crystal  symmetry  theory  result
CaCo2PtO6  C2  r²SCAN  ratio of the lattice thermal conductivity in r2SCAN at 300 K in the best direction to that in the worst 6.1; lattice thermal conductivity in r2SCAN at 300 K in the worst direction 4.67 W/(m K); mean width of the phonons, as a share of their frequency, in r2SCAN at 300 K 0.6 %; lattice thermal conductivity in its best direction at 300 K by the Boltzmann equation in r2SCAN 28.61 W/(m K); free path beyond which half of the heat is carried at 300 K by the Boltzmann equation in r2SCAN 70.3 nm; mean lattice thermal conductivity with one isotope of each element at 300 K by the Boltzmann equation in r2SCAN 20.73 W/(m K)
tetragonal YLF  -  r²SCAN  ratio of the lattice thermal conductivity in r2SCAN at 300 K in the best direction to that in the worst 1.3; lattice thermal conductivity in r2SCAN at 300 K in the worst direction 5.19 W/(m K); mean width of the phonons, as a share of their frequency, at 300 K by the Boltzmann equation in r2SCAN 2.1 %; lattice thermal conductivity in its best direction at 300 K by the Boltzmann equation in r2SCAN 6.79 W/(m K); free path beyond which half of the heat is carried at 300 K by the Boltzmann equation in r2SCAN 30.0 nm; mean lattice thermal conductivity with one isotope of each element at 300 K by the Boltzmann equation in r2SCAN 5.74 W/(m K)
rhombohedral cadmium cyanamide  R-3m, rhombohedral  r²SCAN  ratio of the lattice thermal conductivity in r2SCAN at 300 K in the best direction to that in the worst 1.6; lattice thermal conductivity in r2SCAN at 300 K in the worst direction 5.32 W/(m K); mean width of the phonons, as a share of their frequency, at 300 K by the Boltzmann equation in r2SCAN 4.6 %; lattice thermal conductivity in its best direction at 300 K by the Boltzmann equation in r2SCAN 8.66 W/(m K); free path beyond which half of the heat is carried at 300 K by the Boltzmann equation in r2SCAN 24.8 nm; mean lattice thermal conductivity with one isotope of each element at 300 K by the Boltzmann equation in r2SCAN 6.48 W/(m K)
monoclinic UCaSr2O6  P2_1/c, monoclinic  r²SCAN  ratio of the lattice thermal conductivity in r2SCAN at 300 K in the best direction to that in the worst 1.2; lattice thermal conductivity in r2SCAN at 300 K in the worst direction 2.73 W/(m K); mean width of the phonons, as a share of their frequency, in r2SCAN at 300 K 3.4 %; lattice thermal conductivity in its best direction at 300 K by the Boltzmann equation in r2SCAN 3.29 W/(m K); free path beyond which half of the heat is carried at 300 K by the Boltzmann equation in r2SCAN 39.3 nm; mean lattice thermal conductivity with one isotope of each element at 300 K by the Boltzmann equation in r2SCAN 2.98 W/(m K)
trigonal AlYbLiF6  P-31c, trigonal  r²SCAN  ratio of the lattice thermal conductivity in r2SCAN at 300 K in the best direction to that in the worst 1.2; lattice thermal conductivity in r2SCAN at 300 K in the worst direction 2.55 W/(m K); mean width of the phonons, as a share of their frequency, in r2SCAN at 300 K 5.0 %; lattice thermal conductivity in its best direction at 300 K by the Boltzmann equation in r2SCAN 3.03 W/(m K); free path beyond which half of the heat is carried at 300 K by the Boltzmann equation in r2SCAN 20.8 nm; mean lattice thermal conductivity with one isotope of each element at 300 K by the Boltzmann equation in r2SCAN 2.72 W/(m K)